compound	space group	system	functional	remark	result
amorphous In-Ga-Zn oxide (In:Ga:Zn = 4:1:1)	-	O atom (neighbours Zn at 1.97 Å (which has 5 O), Ga at 1.97 Å (4 O), In at 2.19 Å (3 O), In at 2.22 Å (6 O); 3.6 Å from the defect) at an O vacancy (charge 0; the missing O was bonded to 3 In; nearest metals In at 1.5 Å, In at 2.3 Å, In at 2.8 Å, In at 3.8 Å and In at 3.9 Å)	LAK on r2SCAN geometries	such values missed their lab check; a learned potential made the glass; includes a lasting rearrangement of the glass	¹⁷O quadrupole coupling constant (C_Q) 2.04 MHz; quadrupolar asymmetry 0.81
wet-etch scission of the Si-N bond in the silicon oxynitride cluster Si(OSiH$_3$)(NH$_2$)$_2$-NHSiH$_3$ by HF plus HCl	-	3 further explicit waters, etchant at 1 mol/L, its parts already together, an alternative to the lowest path found, associative path	LC-ωPBE-D3(BJ)/SMD//B3LYP-D4	this method missed its lab check; ωB97M-V's Si-N barriers are far below those from measured etch rates	largest free energy barrier at 25 °C measured from the reactants or any preceding minimum 37.2 kJ mol⁻¹
(110) ZnF$_2$	-	reaction Zn* + F* + iPrOH(g) → Zn(OiPr)* + HF(g) at a top Zn atom (originally bonded to 5 F), 1.65 nm² cell	rev-vdW-DF2//r2SCAN+rVV10	not checked against measurements	energy of reaction for ligand uptake -0.30 eV
hydrogen-passivated Si(100)-2×1 surface with one hydrogen atom on each dimer atom	-	etch step (*Si)2(*SiH)Si• + CH2F2(g) → (*Si)2(*SiH)SiF + CH2F(g) (the dangling bond taking F from CH2F2), 1.18 nm² cell	r2SCAN+rVV10	its k-points omit Γ, so the gap may be too wide	E$_{LUMO}$ − E$_{vac}$ of the slab (after the step, any gaseous product desorbed) -3.79 eV
elementary step RuF5* → RuF4* + F* on RuSi(110) (CsCl structure, Ru/Si termination) precovered with 10.3 H nm⁻²	-	A = 0.97 nm²	optB88-vdW//rev-vdW-DF2	the same calculation in rev-vdW-DF2 missed its lab check on clean surfaces' barriers; the layer rearranges into a higher form than its reference, and a lower one may exist; it may split as it lands; the barrier may be far too high, as the path may not begin at the reactant's lowest pose; the barrier may be far too high, as the top wasn't joined to the reactant; no saddle, as the path falls straight to the products	activation energy along the proposed path, from the adsorbed reactant 0.67 eV
a single Zn adatom on bare RuAl(110)	-	-	transition-state theory on rev-vdW-DF2	the same calculation in r2SCAN+rVV10 missed its lab check on barriers	rate constant k$_{hop}$(25 °C) per path, easiest direction 4.8e+07 s⁻¹; rate constant k$_{hop}$(100 °C) per path, easiest direction 4.9e+08 s⁻¹; rate constant k$_{hop}$(250 °C) per path, easiest direction 7e+09 s⁻¹; rate constant k$_{hop}$(400 °C) per path, easiest direction 3e+10 s⁻¹
magnesium zinc selenide MgZn$_7$Se$_8$	F-43m, cubic	interstitial Cu atom ($\mathrm{Cu_{i}}$), an ordered alloy	DD-RSH-CAM	a lower state may be missing; this method missed its lab check	maximum stable charge state 1 e; q$_{min}$ (lowest stable charge state) 0.00 e
amorphous In-Ga-Zn oxide (In:Ga:Zn = 3:2:1)	-	O atom (bonded to 3 In at 2.04 to 2.14 Å), defect-free, quenched sample 8	r2SCAN with semicore states	such values missed their lab check; a learned potential made the glass	¹⁷O quadrupole coupling constant (C_Q) 4.88 MHz